Simulation summary

Formula	Case	Theory	Remark	Result
a-HfO2 (6.7 OH/nm²)	reaction O-H* + Hf(NMe2)4 → O-Hf(NMe2)3* + HNMe2 (Hf(NMe2)4 = tetrakis(dimethylamido)hafnium) at a full inhibitor layer of bis(dimethylamino)dimethylsilane (bound by SiMe2(NMe2)2 + H* → SiC4H12N* + C2H7N; 1.7 per nm²), 1.19 nm² cell, gas at 10 Pa	transition-state theory on HSE06-D3(BJ)//r2SCAN+rVV10	not checked against measurements; from a constrained structure, not a true saddle; includes a rearrangement of the surface; one patch of a glass that a learned potential made; the top may be a constrained point on the way into the layer; with estimated vibrations	activation energy for reaction out of the adsorbed state from the Arrhenius equation at 250 °C 1.19 eV; log10 of the rate constant from the adsorbed state in s⁻¹ at 250 °C -4.0; log10(k_−1/s⁻¹) for the reverse step at 250 °C 0.1; log10 of the reactive sticking coefficient at 250 °C -14.3
W(110) (clean surface)	reaction [C4H10O3P]H* + Hf(OtBu)4 → [C4H10O3P]Hf(OtBu)3* + tBuOH (Hf(OtBu)4 = tetrakis(tert-butoxo)hafnium) at a full inhibitor layer of butylphosphonic acid (bound by BuPO3H2 → PC4H10O3* + ½ H2; 5.4 per nm²), 1.48 nm² cell, gas at 10 Pa	transition-state theory on rev-vdW-DF2//r2SCAN+rVV10	not checked against measurements; a lower path may exist; from a constrained structure, not a true saddle; with estimated vibrations	activation energy for reaction out of the adsorbed state from the Arrhenius equation at 250 °C 6.33 eV; log10 of the rate constant from the adsorbed state in s⁻¹ at 250 °C -51.2; log10 of the reactive sticking coefficient at 250 °C -66.1
amorphous Si3N4 film surface with NH2 and NH site densities of 4.3 and 4.3 nm⁻², respectively	reaction N-H* + Ru(EtCp)(dmpd) → N-Ru(dmpd)* + EtCpH (Ru(EtCp)(dmpd) = (2,4-dimethylpentadienyl)(ethylcyclopentadienyl)ruthenium) at a full inhibitor layer of acetic acid (bound by AcOH + NH2* → C2H3O2* + NH3; 4.3 per nm²), less one molecule per cell,, 1.16 nm² cell, gas at 10 Pa	transition-state theory on r2SCAN+rVV10	not checked against measurements; a spectator ligand has slipped on or left its metal; its edge-sharing tetrahedra may be unusually reactive; one patch of a glass that a learned potential made; the slab has a lower form; with estimated vibrations	activation energy for reaction out of the adsorbed state from the Arrhenius equation at 250 °C 2.96 eV; log10(A / s⁻¹) for the reaction from the adsorbed state at 250 °C 12.4; log10 of the rate constant from the adsorbed state in s⁻¹ at 250 °C -16.1; log10(k_−1/s⁻¹) for the reverse step at 250 °C 8.6; log10 of the reactive sticking coefficient at 250 °C -26.4
Cu(111) (clean surface)	reaction Ru(EtCp)2 → C14H17Ru* + H* (by C-H scission; Ru(EtCp)2 = bis(ethylcyclopentadienyl)ruthenium) at a full inhibitor layer of iodoethane (bound by EtI → C2H5* + I*; 2.7 per nm²), 1.48 nm² cell, gas at 10 Pa	transition-state theory on rev-vdW-DF2//r2SCAN+rVV10	not checked against measurements; with estimated vibrations	activation energy for reaction out of the adsorbed state from the Arrhenius equation at 250 °C 1.70 eV; log10 of the rate constant from the adsorbed state in s⁻¹ at 250 °C -2.5; log10(k_−1/s⁻¹) for the reverse step at 250 °C 10.5; log10 of the reactive sticking coefficient at 250 °C -15.6
amorphous SiO2 with 4.1 OH per nm², carrying the product of O-H* + MoCp2H2 → O-MoH(C5H5)2* + H2	reaction MoH(C5H5)2* + H2 → MoH2(C5H5)* + CpH, 1.45 nm² cell, gas at 10 Pa	transition-state theory on r2SCAN+rVV10	not checked against measurements; from a constrained structure, not a true saddle; one patch of a glass that a learned potential made; the precursor's own reaction is doubtful; the slab has a lower form; with estimated vibrations	activation energy for reaction out of the adsorbed state from the Arrhenius equation at 250 °C 1.87 eV; log10(A / s⁻¹) for the reaction from the adsorbed state at 250 °C 11.5; log10 of the rate constant from the adsorbed state in s⁻¹ at 250 °C -6.5; log10 of the reactive sticking coefficient at 250 °C -19.2
Ru(0001) (clean surface)	reaction Ru(chd)(CO)3 → Ru(chd)(CO)2* + CO* (Ru(chd)(CO)3 = tricarbonyl(1,3-cyclohexadiene)ruthenium) at a full inhibitor layer of 3-hexyne (bound by hexyne → C6H9* + ½ H2; 3.2 per nm²), 1.57 nm² cell, gas at 10 Pa	transition-state theory on optB88-vdW//r2SCAN+rVV10	not checked against measurements; a higher saddle may lie on the way; from a constrained structure, not a true saddle; with estimated vibrations	activation energy for reaction out of the adsorbed state from the Arrhenius equation at 250 °C 1.59 eV; log10 of the rate constant from the adsorbed state in s⁻¹ at 250 °C -5.1; log10(k_−1/s⁻¹) for the reverse step at 250 °C -0.9; log10 of the reactive sticking coefficient at 250 °C -18.5
a-Al2O3 (7.2 OH/nm²)	reaction O-H* + MoO2Cl2 → O-MoO2Cl* + HCl at a full inhibitor layer of (diethylamino)trimethylsilane (bound by SiMe3(NEt2) + H* → SiC3H9* + C4H11N; 2.7 per nm²), less one molecule per cell,, 1.11 nm² cell, gas at 10 Pa	transition-state theory on r2SCAN+rVV10	not checked against measurements; one patch of a glass that a learned potential made; the slab has a lower form; with estimated vibrations	activation energy for reaction out of the adsorbed state from the Arrhenius equation at 400 °C 1.18 eV; log10(A / s⁻¹) for the reaction from the adsorbed state at 400 °C 13.2; log10 of the rate constant from the adsorbed state in s⁻¹ at 400 °C 4.4; log10(k_−1/s⁻¹) for the reverse step at 400 °C 8.7; EA (Arrhenius) for volatile product desorption at 400 °C 0.37 eV; log10 of the product desorption prefactor in s⁻¹ (400 °C) 15.6
Mo(110) (clean surface)	reaction CF3C2H4SH → C3H4F3S* + H* (by S-H scission), 1.12 nm² cell, gas at 10 Pa	transition-state theory on r2SCAN+rVV10	this method missed its lab check on sticking probabilities	activation energy for reaction out of the adsorbed state from the Arrhenius equation at 250 °C 0.15 eV; log10(A / s⁻¹) for the reaction from the adsorbed state at 250 °C 12.5; log10 of the rate constant from the adsorbed state in s⁻¹ at 250 °C 11.1; log10(k_−1/s⁻¹) for the reverse step at 250 °C -5.6; log10 of the reactive sticking coefficient at 250 °C 0.0
a-TiO2 (4.1 OH/nm²)	reaction O-H* + RuCpEt(CO)2 → O-Ru(C5H5)(CO)2* + C2H6 (RuCpEt(CO)2 = dicarbonyl(cyclopentadienyl)(ethyl)ruthenium), 1.46 nm² cell, gas at 10 Pa	transition-state theory on ωB97M-V//r2SCAN+rVV10	r2SCAN+rVV10 missed its lab check on sticking probabilities; one patch of a glass that a learned potential made	activation energy for reaction out of the adsorbed state from the Arrhenius equation at 250 °C 1.03 eV; log10 of the rate constant from the adsorbed state in s⁻¹ at 250 °C 2.7; log10(k_−1/s⁻¹) for the reverse step at 250 °C -3.4; log10 of the reactive sticking coefficient at 250 °C -6.4
Cu2O(100) with 5.6 bridging OH/nm² (model of native copper oxide)	reaction O-H* + AlMe2(OiPr) → O-AlMe2* + iPrOH (AlMe2(OiPr) = isopropoxodimethylaluminium), 1.43 nm² cell, gas at 10 Pa	transition-state theory on rev-vdW-DF2//r2SCAN+rVV10	this method missed its lab check on sticking probabilities; includes a rearrangement of the surface	activation energy for reaction out of the adsorbed state from the Arrhenius equation at 250 °C 0.39 eV; log10 of the rate constant from the adsorbed state in s⁻¹ at 250 °C 9.7
pristine TiN(100)	reaction Mo(MeCp)(CO)2(NO) → O* + C8H7MoNO2* (Mo(MeCp)(CO)2(NO) = dicarbonyl(methylcyclopentadienyl)(nitrosyl)molybdenum) at a full inhibitor layer of butanethiol (bound by BuSH → C4H9S* + ½ H2; 5.6 per nm²), less one molecule per cell,, 1.78 nm² cell, gas at 10 Pa	transition-state theory on optB88-vdW//r2SCAN+rVV10	not checked against measurements; an unconfirmed saddle; the reference layer relaxed to a lower form; with estimated vibrations	activation energy for reaction out of the adsorbed state from the Arrhenius equation at 250 °C 1.92 eV; log10 of the rate constant from the adsorbed state in s⁻¹ at 250 °C -8.0; log10(k_−1/s⁻¹) for the reverse step at 250 °C 0.5; log10 of the forward rate per site in s⁻¹ at 250 °C, ignoring the reverse reaction -15.6